Calculated properties

Q: What does MACE-MPA-0+D3(BJ) (machine-learned potential) give for ordered Ge0.875Si0.125 in P3m1, no. 156?
A: The heat of formation is 0.01 eV atom⁻¹.